| Formula | Symmetry | Case | Functional | Remark | Result |
|---|---|---|---|---|---|
| SrCa2CuSi2O8 | P-3m1, trigonal | - | revTPSS | - | average DOS within approximately ±0.4 eV of the Fermi level 0.180 states/eV per atom; spin polarisation near the Fermi level -99.76 %; maximum atom-resolved spin moment 0.712 Bohr magnetons |
| IrCoSi4 | R-3m, rhombohedral | - | WC | - | average DOS within approximately ±0.4 eV of the Fermi level 0.344 states/eV per atom |
| lacunar spinel Nb4GaS8 | - | P = 2 GPa | DFT (r2SCAN) | - | average DOS within approximately ±0.4 eV of the Fermi level 0.486 states/eV per atom |
| CaGaSn | P6_3/mmc, hexagonal | - | BEEF-vdW | doubtful | average DOS within approximately ±0.4 eV of the Fermi level 0.183 states/eV per atom |